DFT results

r²SCAN run on IrMgB in P6_222 finished: permittivity at 633 nm (ε1) = 12, permittivity at 633 nm (ε2) = 17
r2SCAN+rVV10 run on BiAu2Ca2 in P4/mbm finished: permittivity at 633 nm (ε1) = -2.5, permittivity at 633 nm (ε2) = 24
r²SCAN run on Pd3V2 in I4/mmm finished: permittivity at 633 nm (ε1) = -4.6, permittivity at 633 nm (ε2) = 24
r2SCAN+rVV10 run on CoAgTe4 in C2/m finished: permittivity at 633 nm (ε1) = -3.5, permittivity at 633 nm (ε2) = 27
r²SCAN run on PtCoP in F-43m finished: permittivity at 633 nm (ε1) = -0.39, permittivity at 633 nm (ε2) = 23
r²SCAN run on Ga4Au3PtLa2 in P-4m2 finished: permittivity at 633 nm (ε1) = -5.4, permittivity at 633 nm (ε2) = 17
r²SCAN run on Ga2Co2La7 in Cmmm finished: permittivity at 633 nm (ε1) = -1.9, permittivity at 633 nm (ε2) = 23
r²SCAN run on La4RhZn in F-43m finished: permittivity at 633 nm (ε1) = -13, permittivity at 633 nm (ε2) = 21
r²SCAN run on Cu4PtLa in P-6m2 finished: permittivity at 633 nm (ε1) = -5.2, permittivity at 633 nm (ε2) = 13
r²SCAN run on La3Ir2Sn4 in C2/m finished: permittivity at 633 nm (ε1) = 3.2, permittivity at 633 nm (ε2) = 16
r²SCAN run on In5Mg6Sr3 in Immm finished: permittivity at 633 nm (ε1) = -11, permittivity at 633 nm (ε2) = 30
r²SCAN run on AlPtTh in P-62m finished: permittivity at 633 nm (ε1) = -0.20, permittivity at 633 nm (ε2) = 24